crystal & symmetry & theory & remark & energy of the cheapest swap of two unlike atoms [eV] \\
\hline
Ga3Ca3N5 & P-1, no. 2 & r2SCAN & - & 1.60 \\
Ni2SrAs2 & I4/mmm, no. 139 & r2SCAN+rVV10 & another defect is cheaper & 3.63 \\